DFT results

- CoRhAsBi (space group P3m1): PET-OMat-S (machine-learned potential) incompressibility 122 GPa
- MnZnSn₂O₆ (space group R3, no. 146): rigid-ion Morse (force field) incompressibility 139 GPa
- NaCl-type TlI: PET-MAD-S 1.6 (machine-learned potential) incompressibility 15 GPa [experiment: TlI (Cmcm): bulk modulus = 17.1 GPa]
- ordered Hf₀.₅Ti₀.₅WSi₂ (space group Pmm2, no. 25): SevenNet-0 (machine-learned potential) incompressibility 196 GPa
- TiSnS₃Se (space group P3m1, no. 156): PET-OMAD-S+D3(BJ) (machine-learned potential) incompressibility 50 GPa
- PtCoFe₆ (space group R3̄m, no. 166): EAM (force field) incompressibility 213 GPa
- ordered Mg₀.₃₇₅Cd₀.₂₅Zn₀.₃₇₅Se (space group Cmm2, no. 35): PET-OMat-S (machine-learned potential) incompressibility 48 GPa
- WFe₂Al (space group I4/mmm, no. 139): PBE incompressibility 219 GPa
- SnZr₂N₄ (space group Imma, no. 74): PET-MAD-S 1.6 (machine-learned potential) incompressibility 210 GPa
- ZnMnSSe (space group R3m): PET-OMat-S (machine-learned potential) incompressibility 69 GPa
- CuAu-ordered Ga2AsSb (space group P-4m2): PBEsol incompressibility 59 GPa
- beta-tin Si (space group I41/amd): GFN1-xTB (tight binding) incompressibility 120 GPa [experiment: Si (diamond, Fd-3m): bulk modulus = 97.88 GPa]